Compound  Space group  System  Functional  Remark  Solution energy (against bulk Ta and bulk Ir) [eV]
iridium monosilicide  No. 62  Ta on the Ir site  RPBE on r2SCAN geometries  not checked against measurements  0.73